{"formula": "amorphous Zr51Si35Hf14 oxide", "xc": "r²SCAN with HSE06's shift", "remark": "a learned potential made the glass", "calculated Tauc gap [eV]": 5.40, "refractive index at 633 nm": 1.942}